According to vdW-DF3-opt1, orthorhombic Ta4WMoRu2 (Amm2) (remark: doubtful: it includes the strain energy of another functional's geometry) has a formation energy of -0.32 eV atom⁻¹.

According to PBEsol, MoRu2IrAl2 (I4mm) has a transverse acoustic velocity v_T in polycrystalline form of 3.484 km s⁻¹ and a Debye temperature from elastic constants of 484.1 K.